DFT results

When the Σ35 (513)[11-2] symmetric tilt grain boundary in fcc Ag is calculated with r2SCAN, the minimum Ag-Ag distance is 2.70 Å.